First-principles data

compound, symmetry, system, functional, ΔE_f [eV per atom]
BaSr3In2O6Cl2, P2_1, -, r2SCAN+rVV10, -2.65
ScZrCoAl3 intermetallic, P-3m1, -, r²SCAN, -0.54
Ni5OF8, P-1, -, r2SCAN+U, -2.09
ReN2H, P3m1, -, r2SCAN+rVV10, -0.27
CsNaSc2Ir10Ge4, P4/mmm, -, r²SCAN, -0.42
calcium scandium indium telluride CaSc7In8Te16, C2/m, -, r2SCAN+rVV10, -1.00
nickel palladium sulfide NiPd3S4, P4_2/m, -, r²SCAN, -0.48
ScTa27As18S18, Cm, -, r²SCAN, -0.94
SrOsAl4 intermetallic, Pmma, -, r²SCAN, -0.39
AgAsO3, Pn-3, spin-paired calculation, r²SCAN, -0.93
thallium holmium telluride TlHoTe2, R-3m, -, r2SCAN+rVV10, -1.23
LiAgSiS3, P2_1/c, -, r2SCAN+rVV10, -0.79
yttrium hafnium nitride Y2HfN3, C2/m, -, r²SCAN, -1.98
Be2WO4N3F2, Cmc2_1, -, r2SCAN+rVV10, -2.13
V3Ge2C2, R-3m, -, r²SCAN, -0.39
YNi4Sn intermetallic, Cmmm, -, r²SCAN, -0.36